Task: estimate the r²SCAN+rVV10 result for initially bare Pt(111), after adsorbing 5.0 I per nm² (0.80 nm² cell) (remark: from a provisional projection; r2SCAN+rVV10's magnetism here may be an artefact).
Answer: bond-averaged I–Pt ICOHP for added I with 3-fold Pt coordination in an fcc hollow -1.57 eV and average I-Pt bond order (ICOBI) for added I at an fcc hollow site bonded to 3 Pt 0.27